First-principles data

At the r²SCAN+rVV10//rev-vdW-DF2 level, the reaction AlH2(N(CH3)3)* → AlH(N(CH3)3)* + H* on Rh(111) (remark: this method puts whole depositions too far uphill; the slab's lower magnetic state isn't used) shows a reaction energy for separately adsorbed reactants and products of -0.04 eV.